First-principles data

According to PBE, CoDy₂P₂ [P-3m1] has a formation energy of -1.26 eV per atom.

At the r2SCAN level, CoCu₂S₄Si [I-42m] (remark: not the ground state; doubtful: it includes the strain energy of another functional's geometry) shows a formation energy of -0.58 eV per atom.